Simulation summary

Compound	Symmetry	System	Functional	Calculated E_g [eV]
Ag3GeF7	R3m	+3% uniaxial strain along [11-20]	RS-DDH	3.51